DFT results

Crystal & Symmetry & Case & Functional & Result \\
\hline
zinc tin oxide (ZnSnO$_{2}$) & P4mm, No. 99 & - & vdW-DF-cx & calculated smallest direct gap 1.707 eV \\
Al$_{4}$Sb$_{3}$P & P-43m, No. 215 & with the lattice vectors of Al$_{4}$As$_{3}$P & r2SCAN+D3(BJ) & elastic constant C11 160.9 GPa; elastic constant C12 122.0 GPa; elastic constant C44 -24.75 GPa \\